DFT results

According to r²SCAN, a La-on-Hf substitution in o-hafnia (Pca2₁, no. 29) (spin-polarized, total moment 1 μB at charge state 0 and 0 μB at charge state -1) (remark: the same atoms are lower as another defect; such values missed their lab check) has an effective phonon energy (charge 0, along the 0/-1 configuration coordinate) of 22 meV, a relaxation energy (charge -1, from the geometry of charge 0) of 1.13 eV, a Huang Rhys factor (charge -1, from the geometry of charge 0) of 32, an effective phonon energy (charge -1, along the 0/-1 configuration coordinate) of 30 meV and an emission width at 0 K (electron capture at charge 0) of 0.57 eV.
According to PBE0-D3(BJ) on r2SCAN+rVV10 geometries, the reaction In-O + NH3 → In-NH2 + H-O of one molecule with one In-O bond in non-crystalline InGaZnO₄ (for one 2.12 Å bond chosen for a low-energy transition state, attacked In bonded to 6 O, leaving O bonded to 1 Zn and 2 In at 116° and 138° to that bond) (remark: not checked against measurements; a learned potential made the glass; other bonds change too; the search is unsure in glasses with a metal) has an energy of the molecule beside the bond before it reacts (relative to the free gas and the empty glass) of 0.27 eV.
According to GGA-PBEsol, nickel at the coincidence-lattice interface between the (110) face of Mo and the (0001) face of Ti (solute coverage 1 atom per 1.05 nm², 15:14 coincidence cell, 0.4° rotation, Ti strained 1.4% and -0.6%) (remark: the same calculation in r2SCAN missed its lab check; an idealized interface, with no sites tried inside the Ti; the partner has distorted; may depend strongly on the coverage) has a Rice-Wang change in the work of separation per solute atom (negative if embrittling) (solute on the Ti fracture surface) of 1.09 eV.
According to r²SCAN, Re on Ti's site in TiN (Fm-3m) (rich limits set by the pure elements or spontaneous vacancies, ignoring other compounds) (remark: not checked against measurements) has a solution energy (Ti-rich, Re from bulk Re) of 3.94 eV and a solution energy (N-rich, Re from bulk Re) of 1.73 eV.
At the ωB97X-D3(BJ) level, an intermediate of the gas-phase ligand exchange Hf(N(CH3)2)3Cp + AlCl3 → Hf(N(CH3)2)2CpCl + Al(N(CH3)2)Cl2 (2S+1 = 1, bonds present: old and new, off-path structure) shows a Al-N distance (bond that the reaction forms) of 1.89 Å and a Al-N Mayer bond order (bond that the reaction forms) of 0.75.
At the HSE06 on r2SCAN geometries level, a Ga atom (with a share of the trapped electrons; neighbours O at 1.88, 1.92 and 1.93 Å; nearest metal Zn at 2.51 Å; 1.66 Å from the defect) at an O vacancy holding one H (charge -1; as H on metal; the missing O was bonded to 1 In, 1 Ga and 2 Zn; nearest metals Zn at 1.5 Å, Ga at 1.7 Å, Zn at 2.0 Å, In at 2.6 Å and Ga at 3.5 Å) in a-InGaZnO (In:Ga:Zn = 1:3:6) (remark: such values missed their lab check; a learned potential made the glass; metals trap two of the electrons, and in HSE06 such forms are almost never as stable as charge +1) shows a quadrupole coupling C_Q of ⁷¹Ga of -21.9 MHz and a field-gradient asymmetry η of 0.81.
At the r2SCAN ΔSCF on r2SCAN+rVV10 geometries level, a surface O atom (bonded to 4 La; 0.8 Å below the adsorbate-free surface's top heavy atom) beside reacted HCOOH (split into CHO2 (on La) and H (on O)) on bare hexagonal La₂O₃(0001) surface (adsorption density 0.83 nm⁻²) (remark: its lab check passed, but had no case like this; the substrate's O line converged slowly; other products may be lower; a little less sure, as it converged slowly) shows a core-level O 1s binding-energy shift (relative to the substrate's own line) of -0.11 eV and a final-state (screening) part of the O 1s shift (relative to the substrate's own line) of 0.16 eV.
According to optB86b-vdW on r2SCAN geometries, dissolved Fe in tungsten carbide (P-6m2, no. 187) (chemical potentials bounded by the elemental phases or spontaneous vacancy formation, competing compounds not considered) (remark: the same calculation in r2SCAN missed its lab check; this route is in doubt) has an equilibrium activation energy of diffusion by C vacancies, from its most stable site (W-rich) of 7.70 eV and an equilibrium activation energy of diffusion by C vacancies, from its most stable site (C-rich) of 9.17 eV.
At the GGA-PBEsol level, the band of the Mo-Cl stretch of Cl bonded to two Co and Mo (one mode per cell) at the reacting site after the step MoCl5 → MoCl4* + Cl* on pristine Co(0001) slab (cell area 0.8 nm²) (remark: not checked against measurements; the product may have lower forms) shows an infrared intensity (per cell, field normal to the surface) of 0.1 km/mol.
At the r²SCAN level, a Ba-on-Dy substitution in C-type dysprosia (Wyckoff 8a site, 6-fold coordinated by O, mean neighbour distance 2.28 Å) shows a Bader charge of the Ba atom (defect charge +1) of 1.53 e and a Bader charge of the Ba atom (defect charge -1) of 1.51 e.
According to GGA-PBEsol, the band of the rock of NH2 bonded to Si (one mode per cell) at the reacting site after the step N-H* + SiMe3Cl → N-SiMe2Cl* + CH4 on β-Si₃N₄(0001) surface terminated with 6.0 NH₂ and 6.0 NH per nm² (cell area 1.5 nm²) (remark: not checked against measurements; the product may have lower forms; rough, from few k-points) has an infrared intensity (per cell, summed over both in-plane directions) of 130 km/mol.
According to HSE06 ΔSCF on r2SCAN+rVV10 geometries, a surface Zr atom (bonded to 4 O, and to 2 O of the adsorbate; 0.8 Å below the adsorbate-free surface's top heavy atom) beside reacted acetylacetone (enol) (split into C5H7O2 (on Zr) and H (on O)) on clean monoclinic ZrO₂(001) slab (adsorption density 0.93 nm⁻²) (remark: its lab check passed, but had no case like this; the surface is metastable, as it has a lower form; its calibration, in a metal, may not carry over; other products may be lower; less sure for a transition metal in a compound) has a core-level Zr 3d5/2 binding energy (from the vacuum level of the adsorbate-free surface, calibrated to one measured line) of 187.25 eV.
According to r²SCAN, an O atom (bonded to 3 In and 1 Ga; 2.92 Å from the defect) at an O vacancy (charge 0; the missing O was bonded to 4 In; nearest metals In at 1.7 Å, In at 2.3 Å, In at 2.6 Å, In at 2.7 Å and Ga at 2.9 Å) in amorphous In-Ga-O with In:Ga = 3:1 (remark: not checked against measurements; a learned potential made the glass; it may ionize in a larger cell; with the core hole its sign may differ) has an initial-state O 1s binding-energy shift (relative to its element's mean in the defect-free film) of 0.26 eV and an initial-state O 1s binding-energy shift (relative to the same atom without the defect) of 0.09 eV.
At the r2SCAN ΔSCF on r2SCAN+rVV10 geometries level, an O atom (in C9H21O3Ti; bonded to C and Ti) of the adsorbed product of the step Ti(OiPr)4 → Ti(OiPr)3* + OiPr* on wurtzite (B4) ZnO with a bare (10-10) surface (adsorption density 0.75 nm⁻²) (remark: its lab check passed, but had no case like this; the product may have lower forms) shows a core-level O 1s binding energy (from the vacuum level of the adsorbate-free surface, calibrated to one measured line) of 537.11 eV, a core-level O 1s binding-energy shift (relative to the substrate's own line) of 1.64 eV, an initial-state part of the O 1s shift (relative to the substrate's own line) of 1.17 eV and a final-state (screening) part of the O 1s shift (relative to the substrate's own line) of 0.47 eV.
At the harmonic transition-state theory on rev-vdW-DF2 level, the reaction HCOOH* → HCO* + OH* on Rh(111) precovered with 3.0 CH2CHCH2 per nm² (1.01 nm² cell) (remark: this method missed its lab check on clean surfaces' barriers) shows a log10 of the forward rate constant in s⁻¹ (200 °C) of 8.8, a log10 of the forward rate constant in s⁻¹ (300 °C) of 9.3 and a log10 of the forward rate constant in s⁻¹ (400 °C) of 9.8.
At the LAK + Landauer transport level, the Σ7 (321) symmetric tilt boundary about [-111] in CsCl-type RuAl with nickel in place of aluminum (solute coverage 3.0 atoms/nm²) (remark: the same calculation in r2SCAN missed its lab check on pure metals' clean boundaries; may not be converged) shows a specific resistance added to the clean boundary's of 0.24 fΩ m², a specific resistance of 1.42 fΩ m², a mean electron reflection probability of 66.0 % and a Landauer conductance per area of 0.4645 ×10¹⁵ S/m².
At the PBEsol on rescaled r2SCAN geometries level, migration of the B interstitial in AlNTi₂ (P6₃/mmc, no. 194) (remark: not checked against measurements) shows a migration barrier for diffusion in three dimensions (without zero-point energy) of 4.63 eV and a migration barrier for diffusion in three dimensions (with zero-point energy from r2SCAN) of 4.66 eV.
At the PW6B95-D3(BJ)//ωB97X-D3(BJ) level, the reactant complex of the gas-phase reaction MoO2(acac)2 + C6H5OH → MoO(OC6H5)(acac)2(OH) (singlet; second reactant: a molecular model of a phenolic hydroxyl; surface modeled: an oxidised carbon mask, or a resist; acac: acetylacetonate) (remark: not checked against measurements) shows an enthalpy at 298 K relative to the separated reactants of -51.3 kJ/mol.
At the HSE06-D3(BJ)//r2SCAN+rVV10 level, the reaction TaCl5 → TaCl4* + Cl* (dissociative adsorption) on Si(100)-p(2×2) buckled-dimer surface, adsorbate-free (1.18 nm² supercell) (remark: its electronic state is in doubt; its k-points omit Γ, so the gap may be too wide) shows a computed gap of the thin slab with its surface states (with the products adsorbed) of 0.53 eV.
According to r2SCAN with half a core hole, an O atom (of a hydroxyl; neighbours Ga at 1.88 Å (which has 4 O), Zn at 2.15 Å (5 O), In at 2.32 Å (6 O); H at 1.023 Å; 1.02 Å from the defect) at interstitial H (charge +1; as a hydroxyl; nearest metals In at 2.5 Å, Ga at 2.6 Å, Zn at 2.6 Å, In at 2.6 Å and In at 2.7 Å) in amorphous In-Ga-Zn oxide (In:Ga:Zn = 3:1:1) (remark: such values missed their lab check; a learned potential made the glass) has a shift of the onset of the O K-edge absorption (relative to the same atom without the defect) of 2.23 eV and a shift of the centroid of the O K-edge absorption (relative to the same atom without the defect) of 2.04 eV.
According to HSE, a Si–H defect pair (Si_Hf–Hᵢ) in hafnium orthosilicate (I4₁/amd, no. 141) (charge 0, spin 1/2, about C1 symmetry, nucleus: Hf with 8 O at 2.07 to 2.27 Å, 6.97 Å from the atom with the most spin) (remark: this charge is never the stable one; the isotropic part lacks core polarization) has a principal ¹⁷⁷Hf hyperfine value (smallest in size) of 1.83 MHz, a principal ¹⁷⁷Hf hyperfine value (middle in size) of 1.86 MHz and a principal ¹⁷⁷Hf hyperfine value (largest in size) of 2.20 MHz.
At the RPBE level, an fcc Cu bicrystal with substitutional Al at its Σ5 (310)[001] symmetric tilt boundary (1 Al atom per 0.20 nm² of GB, loaded normal to the GB at 0 K, lateral dimensions fixed, 40-site bicrystal, minimum width 3.6 Å, GB spacing 12 Å, strain relative to the clean bicrystal length, tension positive) shows a normal stress (at 15.75% strain) of 13.0 GPa.
At the HSE06 on r2SCAN geometries level, an O vacancy with one H 2.5 Å away (charge 0; as H on metal; the missing O was bonded to 1 In, 1 Ga and 2 Zn; the metals nearest to the vacant site are Ga at 1.8 Å, Zn at 2.1 Å, In at 2.4 Å, Zn at 2.5 Å and Ga at 3.3 Å) in a-InGaZnO (In:Ga:Zn = 1:1:4) (remark: not checked against measurements; a learned potential made the glass; this form is never the stable one in HSE06) shows a standard deviation of the whole ESR pattern from In, Ga and H hyperfine splittings of 72.1 mT, a standard deviation of the whole ESR pattern from In, Ga and H hyperfine splittings (without the nucleus that adds most) of 6.9 mT and a participation ratio of the spin (as a share of a cell of about 160 atoms) of 0.038.
At the HISS level, interstitial H near the interface of amorphous HfO2 on monolayer WS2 (0.4 Å into the monolayer WS2 from interface 1, bonded to 1 O at charge +1, bonded to 1 Hf at charge -1) (remark: one site in one model; a metastable level in HSE06; its depth differs with its charge; the same calculation in HSE06 missed its lab check) shows a transition level above valence band of monolayer WS2 (0/-1) of 0.62 eV.
According to rev-vdW-DF2, solid Pr(phen)(S2CNEt2)3 (P21/c molecular crystal with 4 formula units in the primitive unit cell) has a density of 1.555 g/cm³ and a lattice constant along the unique axis of 10.708 Å.
According to r2SCAN+rVV10, the reaction Si-Si + CH3OH → Si-OCH3 + H-Si of one molecule with one Si-Si bond in amorphous SiC:H dielectric whose H atomic fraction is 42% (represented by Si₄₀C₄₄H₆₀) (one 2.39 Å target bond screened for a low TS, attacked Si coordinated by 2 C and 2 Si, leaving Si coordinated by 1 H, 2 C and 1 Si at 98°, 116° and 116° to the bond) (remark: the glass is a bond-switching model) has a zero-point correction to the energy of the molecule beside the bond before it reacts (relative to the free gas and the empty glass) of 0.08 eV, a zero-point correction to the transition-state energy (relative to the free gas and the empty glass) of -0.05 eV and a zero-point correction to the reaction energy (from the free gas and the empty glass) of 0.04 eV.
According to r²SCAN, an In atom (with a share of the trapped electrons; neighbours O at 2.08, 2.15 and 2.16 Å; nearest metal In at 2.83 Å; 4.87 Å from the defect) at interstitial H (charge -1; as a hydroxyl; nearest metals Zn at 2.4 Å, In at 2.7 Å, In at 2.8 Å, In at 2.8 Å and Ga at 3.4 Å) in a-InGaZnO (In:Ga:Zn = 4:2:3) (remark: not checked against measurements; a learned potential made the glass; it may ionize in a larger cell; metals trap two of the electrons, and in HSE06 such forms are almost never as stable as charge +1; includes a lasting rearrangement of the glass; without the cell's charged background, about 0.2 eV higher per unit of positive charge; with the core hole its sign may differ) has an initial-state In 1s binding-energy shift (relative to its element's mean in the defect-free film) of 0.14 eV and an initial-state In 1s binding-energy shift (relative to the same atom without the defect) of 0.00 eV.
At the r2SCAN on HSE06 geometries level, a Li–vacancy defect pair (Li_Ga–V_O) in monoclinic gallium(III) oxide (charge -1, spin 1/2, on the O site with 3 Ga at a mean 1.91 Å and the Ga site with 6 O at a mean 2.00 Å, about C1 symmetry, nucleus: O with 4 Ga at 1.90 to 2.06 Å, 1.9 Å from the atom with the most spin) (remark: this charge is never the stable one; in a test radical the isotropic part was over 25% off the all-electron value) shows an isotropic ¹⁷O hyperfine coupling a of -40.5 MHz and an axial ¹⁷O hyperfine coupling b (A∥ = a + 2b) of -8.27 MHz.
According to r2SCAN with semicore states, an O atom (bonded to 2 In and 2 Zn at 1.97 to 2.19 Å) in amorphous In-Zn-O with In:Zn = 1:2 (quenched, defect-free, sample ID 3) (remark: such values missed their lab check; a learned potential made the glass) has a quadrupole coupling C_Q of ¹⁷O of 3.30 MHz.
At the HSE06 on r2SCAN geometries level, an O atom (bonded to 1 Ga and 2 Zn; 2.96 Å from the defect) at interstitial H (charge -1; as a hydroxyl; nearest metals Zn at 2.2 Å, Zn at 2.4 Å, Zn at 2.5 Å, In at 3.0 Å and In at 3.1 Å) in a-InGaZnO (In:Ga:Zn = 3:2:1) (remark: such values missed their lab check; a learned potential made the glass; the structure isn't a minimum in HSE06; it may ionize in a larger cell; metals trap two of the electrons, and in HSE06 such forms are almost never as stable as charge +1) shows a quadrupole coupling C_Q of ¹⁷O of 4.64 MHz.
At the rev-vdW-DF2 level, Cu(CH3C(O)CHC(CH2)O)(P(CH3)3) adsorbed on Al/Cu-terminated η2-CuAl(001) (axes b < c < a) (remark: a bond is so stretched that an adsorbate may be little more than its pieces) shows a net Bader charge on the adsorbate of -1.84 e, a work function change on adsorption (one adsorbate per 1.48 nm²) of -0.95 eV and a highest harmonic wavenumber of the adsorbate of 3093 cm-1.
At the r2SCAN+rVV10 level, the reaction O-Si(SiCl3)Cl2* + H2O → O-Si(SiCl3)Cl(OH)* + HCl (co-reactant's ligand exchange; following O-H* + Si2Cl6 → O-Si(SiCl3)Cl2* + HCl; the grafted Si is bonded to one O and two OH of the surface; SiCl3 = trichlorosilyl) on hydroxylated α-phase Al₂O₃(0001) at 15.3 bridging OH per nm² (1.37 nm² supercell) (remark: not checked against measurements) shows an adsorption energy before reaction (negative if bound) of -0.79 eV, a reaction energy (from the separated reactants to the separated products) of -0.09 eV, a reaction energy (from the separated reactants to the separated products, at the best site found) of -0.21 eV, a reaction energy (from the separated reactants to the adsorbed products, before desorption) of -0.53 eV and a desorption energy of the gaseous product of 0.44 eV.